DFT results

crystal, space group, system, theory, remark, result
trigonal N4 Nb2 Ta1 Ti1, "P3m1, #156", "neutral Ti vacancy (V(Ti)), under +1.5% of biaxial strain in the (0001) plane, 32-atom cell", DFT-PBEsol, "doubtful: the average over energy may be far from the value at the Fermi level itself, and can even change the other way", density of states within about 0.4 eV of the Fermi energy 0.281 states/eV per atom
AuScSSe, P3m1, "sheet, 1 layer", PBE+D3(BJ), -, formation energy from the elements -0.82 eV/atom
4H-SiC (10-10) surface, -, "10.7 Å film, hydrogen-capped", DFT (LDA), -, ionization potential 5.15 eV
hexagonal Hf1 N2 W1 (11-20) surface, "P-6m2, #187", 7.3 Å film, DFT-PBEsol, -, density of states within about 0.2 eV of the Fermi energy 0.552 states/eV per atom
trigonal Cd5 Mg1 S3 Se3, "P3m1, #156", -, HSE06@PBE, -, theoretical largest energy gap near the Fermi level 1.636 eV; theoretical energy of the lowest unoccupied state relative to the highest occupied state 1.636 eV
α-Fe, -, "substitutional Ti impurity (Ti(Fe)), 1 in 32", PET-OMat-S (machine-learned potential), -, energy of substitution -0.78 eV
ZnCd3Te3Se, R3m, -, DFT-PBEsol, -, average volume per atom 30.7 Å³ per atom
triclinic Al3 As1 Ga3 Sb5, "P1, #1", "Te-on-Sb substitution (Te(Sb)) (site 3 of 5), 1 in 10", RPBE+D3, doubtful: it includes the strain energy of another functional's geometry, energy of substitution -0.04 eV